Calculated properties

Q: What does PBEsol on HSE06 geometries give for a complex of a Si-site vacancy and P at the Ge position in zinc-blende Si$_{0.5}$Ge$_{0.5}$ (an ordered alloy, charge -2, spin 1/2, about Cs symmetry, nucleus: Ge with 3 Si at 2.42 to 2.47 Å, with the most spin, mean of 2 alike) (remark: the isotropic part lacks core polarization)?
A: The ⁷³Ge isotropic HF parameter a is -157 MHz and the ⁷³Ge axial hyperfine parameter b (defined by A∥ = a + 2b) is -5.42 MHz.